Calculated properties

r²SCAN+rVV10 run on ordered AuI₁.₅Br₀.₅ (space group No. 2), (010) slab finished: surface energy = 0.23 J/m^2